First-principles data

Al2GaBiO6 in C2/c, #15 | r²SCAN + SOC | spin splitting ΔEVB 0.00 meV | valence-band spin-splitting constant 0.00 eV Å | conduction-electron spin splitting 0.00 meV | spin-splitting parameter α of the conduction band 0.00 eV Å
hexagonal Na3P | r²SCAN + SOC | spin splitting ΔEVB 0.00 meV | valence-band spin-splitting constant 0.00 eV Å | conduction-electron spin splitting 0.00 meV | spin-splitting parameter α of the conduction band 0.00 eV Å
TeS in P1, #1 | r²SCAN + SOC | spin splitting ΔEVB 100 meV | conduction-electron spin splitting 85 meV | spin-splitting parameter α of the conduction band 0.77 eV Å
Ga2Cs4S5 in P-1, #2 | r²SCAN + SOC | spin splitting ΔEVB 0.00 meV | valence-band spin-splitting constant 0.00 eV Å | conduction-electron spin splitting 0.00 meV | spin-splitting parameter α of the conduction band 0.00 eV Å
Ba4GeP4 in P-43n, #218 | r²SCAN + SOC | spin splitting ΔEVB 0.00 meV | conduction-electron spin splitting 0.00 meV
C16H15N3O4 in P-1, #2 | r²SCAN + SOC | spin splitting ΔEVB 0.00 meV | valence-band spin-splitting constant 0.00 eV Å | conduction-electron spin splitting 0.00 meV | spin-splitting parameter α of the conduction band 0.00 eV Å
PdPbP2O7 in Pnma, #62 | r²SCAN + SOC | spin splitting ΔEVB 0.00 meV | valence-band spin-splitting constant 0.00 eV Å | conduction-electron spin splitting 0.00 meV | spin-splitting parameter α of the conduction band 0.00 eV Å
Sn2Ga2Se5 in Pna2_1, #33 | r²SCAN + SOC | spin splitting ΔEVB 0.00 meV | valence-band spin-splitting constant 0.08 eV Å | conduction-electron spin splitting 56 meV
AuCsF3 in C2/m, #12 | r²SCAN + SOC | spin splitting ΔEVB 0.00 meV | valence-band spin-splitting constant 0.00 eV Å | conduction-electron spin splitting 0.00 meV | spin-splitting parameter α of the conduction band 0.00 eV Å
CdMgCs2P2 in P-4m2, #115 | r²SCAN + SOC | spin splitting ΔEVB 0.00 meV | conduction-electron spin splitting 0.00 meV
Pb6Te4O12Br4 in C2/m, #12 | r²SCAN + SOC | spin splitting ΔEVB 0.00 meV | valence-band spin-splitting constant 0.00 eV Å | conduction-electron spin splitting 0.00 meV | spin-splitting parameter α of the conduction band 0.00 eV Å
GaAcF6 in R-3m, #166 | r²SCAN + SOC | spin splitting ΔEVB 0.00 meV | valence-band spin-splitting constant 0.00 eV Å | conduction-electron spin splitting 0.00 meV | spin-splitting parameter α of the conduction band 0.00 eV Å